When NiMnFeSe3 (nickel manganese iron selenide) [P21/m] is calculated with r2SCAN+rVV10, the net moment is 0.0 μB per atom.

When Cs2TiP2 (cesium titanium phosphide) [Ibam] is calculated with r2SCAN+rVV10, the energy of formation is -0.8 eV per atom.

We ran r2SCAN+rVV10 on C14H12F2N6O2S [P-1] and found that its distance to the next valence band is 0.15 eV.

When SrCa5P4 [C2/m] is calculated with r2SCAN+rVV10, the electron mass (at 12° from a) is 0.59 m_e, the electron mass (along b) is 0.72 m_e and the electron mass (at 12° from the normal to the ab plane) is 1.1 m_e.

When RhAu2Sn4 [C2/m] is calculated with r2SCAN, the energy of formation is -0.2 eV per atom.

When CuNb2O6 [Pbcn] is calculated with r2SCAN, the electron mass (along b) is 4.5 m_e, the electron mass (along c) is 4.7 m_e and the electron mass (along a) is 24 m_e.

When LaCu3Zn2 intermetallic [Cmcm] is calculated with r2SCAN, the interband ε2 (0.5 eV) is 118, the interband ε2 (0.75 eV) is 73, the interband ε2 (1 eV) is 48, the interband ε2 (1.25 eV) is 28, the interband ε2 (1.5 eV) is 22 and the interband ε2 (2 eV) is 16.

When Ta2Co3Ru intermetallic [P63/mmc] is calculated with r2SCAN, the quadrupole coupling size (Co) is 22.8 MHz, the highest NQR line (Co) is 4.89 MHz, the field gradient Vzz (Ru) is -0.89 ×10²¹ V/m², the field gradient's asymmetry (Ru) is 0.75, the quadrupole coupling size (Ru) is 9.94 MHz and the highest NQR line (Ru) is 2.74 MHz.

When NbPd6Au [P4/mmm] is calculated with r2SCAN, the states at the Fermi level is 0.49 per eV per atom.

When ZnTcF6 (zinc technetium fluoride) [R-3] is calculated with r2SCAN, the nearest neighbours (Tc–F) is 1.94 Å and the nearest neighbours (Zn–F) is 2.02 Å.

We ran r2SCAN on Mg6Ni2Ga intermetallic [Immm] and found that its volume is 18 Å³ per atom.

When SrAg2AuIn [Imm2] is calculated with r2SCAN, the interband ε2 (0.5 eV) is 74, the interband ε2 (0.75 eV) is 52, the interband ε2 (1 eV) is 37, the interband ε2 (1.25 eV) is 24, the interband ε2 (1.5 eV) is 24 and the interband ε2 (2 eV) is 9.6.

When Ba6NpO8 (barium neptunium oxide) [Fm-3m] is calculated with r2SCAN, the mean electron mass is 0.80 electron masses.

When La2MoC2 (lanthanum molybdenum carbide) [P42/mnm] is calculated with r2SCAN, the interband ε2 (0.5 eV) is 35, the interband ε2 (0.75 eV) is 35, the interband ε2 (1 eV) is 38, the interband ε2 (1.25 eV) is 28, the interband ε2 (1.5 eV) is 23 and the interband ε2 (2 eV) is 20.

When Y3Bi2Se (yttrium bismuth selenide) [P-3m1] is calculated with r2SCAN+rVV10, the mean Bader basin volume (Y) is 17.1 Å³, the mean Bader basin volume (Bi) is 43.0 Å³ and the mean Bader basin volume (Se) is 34.1 Å³.

When B2 YPd is calculated with r2SCAN, the mean Bader basin volume (Y) is 15.5 Å³ and the mean Bader basin volume (Pd) is 27.3 Å³.

When Gd2CF2 [P-3m1] is calculated with r2SCAN, the mean Bader charge (Gd) is 1.92 e, the mean Bader charge (C) is -2.16 e and the mean Bader charge (F) is -0.84 e.

When BaSrMnSe3 (barium strontium manganese selenide) [Pnma] is calculated with r2SCAN+rVV10, the bulk modulus is 44 GPa.

We ran r2SCAN on ZnIn2Ga2 intermetallic [P4/mbm] and found that its interband ε2 (3 eV) is 6.0 and its interband ε2 (5 eV) is 1.5.

We ran r2SCAN+rVV10 on Sr2CaInO (strontium calcium indium oxide) [P4/mmm] and found that its electrons per atom (filled shells, In 5s) is 1.6, its band centre from the Fermi level (filled shells, In 5s) is -4.97 eV, its electrons per atom (filled shells, In 5p) is 3.6, its band centre from the Fermi level (filled shells, In 5p) is -0.76 eV, its electrons per atom (filled shells, O 2p) is 5.4 and its band centre from the Fermi level (filled shells, O 2p) is -4.11 eV.

We ran r2SCAN on Sc4AuSnN2 (scandium gold tin nitride) [P-6m2] and found that its resistivity times mean free path along worst axis is 119 ×10⁻¹⁶ Ω m².

When Sc2Ti2BiSb (scandium titanium bismuth antimonide) [I4mm] is calculated with r2SCAN, the energy of formation is -0.7 eV per atom.

When Cs3BO3 (cesium orthoborate) [Pbam] is calculated with r2SCAN, the energy above hull is 6 meV/atom, the cohesive energy is 4.44 eV/atom and the density is 4.77 g/cm³.

When Fr2MgSe2 [Ibam] is calculated with r2SCAN+rVV10, the energy of formation is -1.4 eV per atom.

When CsK2GaBr4 [Cmcm] is calculated with r2SCAN + spin-orbit coupling, the r2SCAN gap with the coupling is 3.22 eV.

When SrAu9Sn2 intermetallic [R-3m] is calculated with r2SCAN, the permittivity at 633 nm (ε1) is -8.8 and the permittivity at 633 nm (ε2) is 15.

When NaO3 (sodium ozonide) [Imm2] is calculated with r2SCAN shifted to the HSE06 gap, the refractive index at long wavelengths is 1.60, the electronic permittivity is 2.55, the refractive index at 589 nm is 1.65, the birefringence at long wavelengths is 0.470, the birefringence at 589 nm is 0.538 and the Abbe number is 12.

We ran r2SCAN on BaMgZn2Al intermetallic [I4mm] and found that its states at the Fermi level per eV per atom of its element (Ba 5d) is 1.22, its states at the Fermi level per eV per atom of its element (Zn 3d) is 0.007 and its states at the Fermi level per eV per atom of its element (Al 3p) is 0.59.

When Sc6Zn5 intermetallic [Immm] is calculated with r2SCAN, the colour CIELAB (L*) is 74, the colour CIELAB (a*) is -1, the colour CIELAB (b*) is -3 and the colour CIELAB (C*) is 3.

We ran HSE06 on AlSbO4 [Cmmm] and found that its calculated least direct gap is 3.82 eV, its calculated band gap with spin-orbit coupling is 3.82 eV and its calculated least direct gap with spin-orbit coupling is 3.82 eV.

We ran r2SCAN on B2 VRu [Pm-3m] and found that its states at the Fermi level per eV per atom of its element (V 3d) is 1.29 and its states at the Fermi level per eV per atom of its element (Ru 4d) is 0.58.

When USnSe3 (uranium tin selenide) [P21/m] is calculated with r2SCAN+rVV10, the energy above hull is 38 meV/atom, the cohesive energy is 4.58 eV/atom and the density is 7.36 g/cm³.